| crystal | symmetry | functional | remark | mixing energy relative to RbMg$_{2}$AsS and KMg$_{2}$AsS in the I$\bar{4}$m2 structure [meV atom⁻¹] |
|---|---|---|---|---|
| As$_{2}$KMg$_{4}$RbS$_{2}$ | C222 | HSE06 | doubtful: it includes the strain energy of another functional's geometry | 1.582 |